| Compound | System | Functional | Remark | Result |
|---|---|---|---|---|
| [Co(H2O)6]²⁺ + C5H7O2⁻ = [Co(C5H7O2)(H2O)4]⁺ + 2 H2O (aqueous) | ligand, in any protonation state: acetylacetonate | PBE0-D3(BJ)/SMD//B3LYP-D4 with 12 explicit outer waters | the same calculation in ωB97M-V/SMD missed its lab check; the method's mean absolute error on like measurements is 2.2 log units | lg K for complex formation at 25 °C 9.5 |
| aqueous equilibrium [Fe(CN)5(H2O)]³⁻ + CN⁻ ⇌ [Fe(CN)6]⁴⁻ + H2O | ligand, in any protonation state: cyanide | ωB97M-V/SMD//B3LYP-D4 with 12 explicit outer waters | this method missed its lab check; the method's mean absolute error on like measurements is 1.8 log units; a species may have a lower form | lg K for complex formation at 25 °C 6.7; ΔG° of reaction at 25 °C -38.1 kJ/mol |
| formation of [Zn(H3SiO4)2(H2O)3] and 2 H2O from [Zn(H3SiO4)(H2O)5]⁺ and H3SiO4⁻ in aqueous solution | ligand, in any protonation state: silicate | ωB97M-V/C-PCM//B3LYP-D4 with no outer waters | the same calculation in ωB97M-V/SMD missed its lab check | lg K for complex formation at 25 °C 11.9 |
| [Pb(HO2)(H2O2)(OH)(H2O)](aq) + HO2⁻(aq) ⇌ [Pb(HO2)3(H2O)]⁻(aq) + H2O | ligand, in any protonation state: peroxide | r2SCAN-D4/SMD//B3LYP-D4 with 12 explicit outer waters | the same calculation in ωB97M-V/SMD missed its lab check; the method's mean absolute error on like measurements is 1.9 log units | lg K for complex formation at 25 °C 0.7 |
| [Cu(C3H4N2)(OH)](aq) + C3H3N2⁻(aq) ⇌ [Cu(C3H3N2)2]⁻(aq) + H2O | ligand, in any protonation state: imidazole | ωB97M-V/C-PCM//B3LYP-D4 with no outer waters | the same calculation in ωB97M-V/SMD missed its lab check | lg K for complex formation at 25 °C 9.4 |
| reaction [Cu(H2O)6]²⁺ + NH3 ⇌ [Cu(NH3)(H2O)4]²⁺ + 2 H2O in aqueous solution | - | PBE0-D3(BJ)/SMD//B3LYP-D4 with no outer waters | the same calculation in ωB97M-V/SMD missed its lab check; the method's mean absolute error on like measurements is 8.8 log units | lg K for complex formation at 25 °C 8.6 |
| the aqueous equilibrium [Fe(H2O)6]³⁺ + HS⁻ ⇌ [Fe(HS)(H2O)5]²⁺ + H2O | ligand, in any protonation state: sulfide | PBE0-D3(BJ)/SMD//B3LYP-D4 with 12 explicit outer waters | the same calculation in ωB97M-V/SMD missed its lab check; the method's mean absolute error on like measurements is 2.2 log units | lg K for complex formation at 25 °C 6.5 |
| binding of C2O4²⁻ to [Al(H2O)6]³⁺ in water to give [Al(C2O4)(H2O)4]⁺ and 2 H2O | ligand, in any protonation state: oxalate | PBE0-D3(BJ)/SMD//B3LYP-D4 with no outer waters | the same calculation in ωB97M-V/SMD missed its lab check; the method's mean absolute error on like measurements is 8.8 log units | lg K for complex formation at 25 °C 23.5 |
| ligand substitution reaction [Ru(NH2OH)(H2O)5]³⁺ + NH2OH → [Ru(NH2OH)2(H2O)4]³⁺ + H2O in water | ligand, in any protonation state: hydroxylamine | ωB97M-V/C-PCM//B3LYP-D4 with no outer waters | the same calculation in ωB97M-V/SMD missed its lab check | lg K for complex formation at 25 °C 11.8 |
| equilibrium in water between reactants [Au(H2O)2]⁺ + C2H7NO and products [Au(C2H7NO)(H2O)]⁺ + H2O | ligand, in any protonation state: ethanolamine | r2SCAN-D4/SMD//B3LYP-D4 with 12 explicit outer waters | the same calculation in ωB97M-V/SMD missed its lab check; the method's mean absolute error on like measurements is 1.9 log units | lg K for complex formation at 25 °C 9.4 |
| conversion of aqueous [Mn(H2O)6]²⁺ to [Mn(C2H2N3)(H2O)5]⁺ by uptake of C2H2N3⁻ and loss of H2O | ligand, in any protonation state: 1,2,4-triazole | ωB97M-V/C-PCM//B3LYP-D4 with no outer waters | the same calculation in ωB97M-V/SMD missed its lab check | lg K for complex formation at 25 °C 10.9 |
| the aqueous equilibrium [Cr(H2O)6]³⁺ + C6H4O2²⁻ ⇌ [Cr(C6H4O2)(H2O)4]⁺ + 2 H2O | ligand, in any protonation state: catecholate | r2SCAN-D4/SMD//B3LYP-D4 with no outer waters | the same calculation in ωB97M-V/SMD missed its lab check; the method's mean absolute error on like measurements is 8.8 log units | lg K for complex formation at 25 °C 46.5 |
| reaction [Ru(H2O)6]³⁺ + C3H6NO3⁻ ⇌ [Ru(C3H6NO3)(H2O)4]²⁺ + 2 H2O in aqueous solution | ligand, in any protonation state: L-serinate | r2SCAN-D4/SMD//B3LYP-D4 with no outer waters | the same calculation in ωB97M-V/SMD missed its lab check; the method's mean absolute error on like measurements is 8.8 log units | lg K for complex formation at 25 °C 32.2 |
| reaction [AuCl(H2O)3]²⁺(aq) + Cl⁻(aq) ⇌ [AuCl2(H2O)2]⁺(aq) + H2O | - | r2SCAN-D4/SMD//B3LYP-D4 with no outer waters | the same calculation in ωB97M-V/SMD missed its lab check; the method's mean absolute error on like measurements is 8.8 log units | lg K for complex formation at 25 °C 26.1 |
| aqueous equilibrium [Ti(H2O)7]⁴⁺ + F⁻ ⇌ [TiF(H2O)5]³⁺ + 2 H2O | - | ωB97M-V/SMD//B3LYP-D4 with 12 explicit outer waters | this method missed its lab check; the method's mean absolute error on like measurements is 1.8 log units | lg K for complex formation at 25 °C 16.3; ΔG° of reaction at 25 °C -92.8 kJ/mol |
| aqueous equilibrium [ZrF6]²⁻ + F⁻ ⇌ [ZrF7]³⁻ | - | PBE0-D3(BJ)/SMD//B3LYP-D4 with no outer waters | the same calculation in ωB97M-V/SMD missed its lab check; the method's mean absolute error on like measurements is 8.8 log units | lg K for complex formation at 25 °C -3.7 |